Calculated properties

| compound | space group | system | method | remark | result |
|---|---|---|---|---|---|
| BiYZr | P4/nmm | - | DFT-PBEsol | - | electronic density of states near the Fermi level (within about 0.2 eV) 0.888 states/eV per atom |
| IrIn2O6 | Pnnm | (001) surface, 8.7 Å film | PET-MAD-S 1.6 (machine-learned potential) | - | surface energy γ 1.5 J/m2 |
| MoS3SeV | Cm | - | HSE06+D3(BJ) | - | electronic density of states near the Fermi level (within about 0.4 eV) 0.333 states/eV per atom |
| AlGa5InSb7 | Cm | neutral Ga vacancy (V_Ga) (site 3 of 5), 42-atom cell | DFT-r2SCAN | doubtful | net spin magnetic moment per cell 0.999 μB |
| In3Ir2 | P-3m1 | - | DFT (LDA) | - | softest optical mode frequency at q = 0 (negative if unstable) 91.34 cm^-1 |
| CdAt2 | R-3m | sheet, 1 layer | r²SCAN+D3(BJ) | - | electron affinity (EA) 3.7 eV |
| FePdTe2 | P-3m1 | - | DFT (LDA) | - | electronic density of states near the Fermi level (within about 0.2 eV) 1.348 states/eV per atom; Fermi velocity averaged over the Fermi surface 2.604 10⁵ m/s; spin polarization around the Fermi energy -56.14 %; max. atomic spin moment ms 2.552 μB |
| La2Ni3AuAs4 | P-4m2 | neutral Ni-on-Au antisite, 40-atom cell | OFR2 | - | electronic density of states near the Fermi level (within about 0.4 eV) 0.474 states/eV per atom |
| Mg3Rh2Zn4 | C2/m | (100) surface plane, 16.6 Å film | DFT-PBEsol | - | electronic density of states near the Fermi level (within about 0.2 eV) 0.348 states/eV per atom |
| ordered Hf0.5Ti0.5Ni2 | F-43m | neutral Hf antisite on the Ti site (Hf_Ti), 24-atom cell | DFT-r2SCAN | - | electronic density of states near the Fermi level (within about 0.4 eV) 0.918 states/eV per atom |
| Cl2SSr2 | C2/m | - | rVV10 | - | V/N 30 Å^3/atom |
| Pt3Al | I4/mcm | Bi substituting for Al, 1 in 8 | r²SCAN+SOC | doubtful: it includes the strain energy of another functional's geometry | substitutional energy 3.3 eV |
| lanthanum yttrium sulfide | P21/m | (100) surface plane, 15.6 Å film | HISS | - | valence band maximum below the vacuum level 6.4 eV |
| Al5Co6Nb | Cmmm | neutral Nb antisite on the Al site (Nb_Al) (site 3 of 3), 36-atom cell, from the pure elements | SOGGA | doubtful: it includes the strain energy of another functional's geometry | E_form 0.9 eV |
| Zn2SSe | Pm | neutral Zn vacancy (site 2 of 6), 24-atom cell, from the pure elements | MS0 | doubtful: it includes the strain energy of another functional's geometry | E_form 3.9 eV |
| Ge3NbTa4 | I4/mcm | - | DFT-PBEsol | - | second-order elastic constant C33 332.9 GPa; second-order elastic constant C44 88.01 GPa; VRH Poisson's ratio 0.279; polycrystalline longitudinal sound velocity 5.159 km s⁻¹; isotropic aggregate VS 2.856 km s⁻¹; elastic Debye temperature θD 374.3 K |
| Sc2Ru3Al | Cmmm | - | DFT-PBEsol | without LO-TO splitting | highest-frequency Γ mode without LO–TO splitting 315 cm^-1 |
| CaRuO4 | I41 | - | DFT-PBEsol | - | max. atomic spin moment ms 0.796 μB |
| Al6CoNi | P-6m2 | - | revTPSS | - | electronic density of states near the Fermi level (within about 0.4 eV) 0.336 states/eV per atom |
| Al3Pt2 | P-3m1 | Zr-for-Pt substitution (Zr_Pt), 1 in 18 | PET-MAD-S 1.6 (machine-learned potential) | - | substitutional energy 4.5 eV |
| half-Heusler TiIrAs | F-43m | P substituting for As, 1 in 16 | DFT-r2SCAN | - | calculated maximum gap around the Fermi energy 1.167 eV; calculated energy gap between occupied and unoccupied states 1.167 eV |
| Al3NiTi2 | P63/mmc | (10-10) surface plane, 8.8 Å film | HSE12s | doubtful | E_vac − EF 4.0 eV |
| As3In6P2Sb | P2/m | (110) surface plane, 6.9 Å film | DFT (LDA) | doubtful: it includes the strain energy of another functional's geometry | surface energy γ 0.6 J/m2 |
| AuCaClO2Sr | P2/m | - | SevenNet-l3i5 (machine-learned potential) | - | incompressibility 55 GPa |
| CsCNSe | Pnma | (010) surface, 15.9 Å film | DFT-PBEsol | - | calculated Eg (direct) 3.682 eV |
| Pd5Se2 | C2/c | (001) surface plane, 8.2 Å film | DFT-HSE06 | - | electronic density of states near the Fermi level (within about 0.2 eV) 0.386 states/eV per atom |
| TaNb5As2P4 | Cm | - | DFT-HSE06 | - | electronic density of states near the Fermi level (within about 0.4 eV) 0.150 states/eV per atom |
| GdCuIn | P-62m | - | MACE-MPA-0 (machine-learned potential) | without LO-TO splitting | highest-frequency Γ mode without LO–TO splitting 158 cm^-1 |
| zinc monoxide | R3m | N-for-O substitution (N_O) (site 3 of 4), 6.25% N | DFT-r2SCAN | - | a-axis length 3.218 angstrom; cell parameter along the c axis 31.55 angstrom; average distance from the impurity site to the 4 nearest atoms 1.932 angstrom; volume change per atom -0.114 % |
| Ga8S2Se5Te | Pm | neutral native Te interstitial (Te_i), 32-atom cell | optB88-vdW | - | calculated maximum gap around the Fermi energy 0.750 eV; calculated energy gap between occupied and unoccupied states 0.750 eV |
| Fe8GaNbTa2 | P3m1 | - | BEEF-vdW | - | electronic density of states near the Fermi level (within about 0.4 eV) 1.345 states/eV per atom; spin polarization around the Fermi energy 1.05 %; max. atomic spin moment ms 1.310 μB |
| CaMoO6Te | P-421m | - | DFT-HSE06 | - | calculated electronic band gap 4.4 eV |